First-principles data

formula & space group & theory & result \\
\hline
AgSbO(SeO3)2 & Cmcm & DFT-HSE06 & calculated VBM–CBM gap 3.3 eV \\
Sc3SnS6 (scandium tin sulfide) & R-3 & r²SCAN shifted to the HSE06 gap & refractive index n (λ → ∞) 2.93; electronic dielectric constant 8.61; index of refraction n for 589 nm light 3.13; birefringence in the long-wavelength limit 0.279; Δn(589 nm) 0.599; E_onset (direct absorption, α = 1/μm) 1.02 eV \\